Simulation summary

formula  space group  system  method  remark  onset of strong absorption (10 per μm) [eV]  reflectance at 589 nm [%]  refractive index at 589 nm  extinction coefficient at 589 nm  refractive index at 193 nm  extinction coefficient at 193 nm  experimental value
AlAgGeS4  I-4  under uniaxial strain of +2% in the [001] direction  r²SCAN  -  3.050  19.39  2.574  0.000  2.280  1.466  -
H4GeNCl3  R3  -  rev-vdW-DF2  doubtful: it relaxed to a cell whose proportions differ from the given one's by over 8%  2.558  17.70  2.447  0.103  1.755  0.867  -
Pb5SnO8  P-1  -  HSE06  -  3.787  16.06  2.337  0.000  1.962  1.561  -
silica (SiO2)  P6_322  -  TASK  -  10.84  2.381  1.365  0.000  1.420  0.000  SiO2 (quartz): refractive index 1.544 (at 589 nm, uniaxial crystal)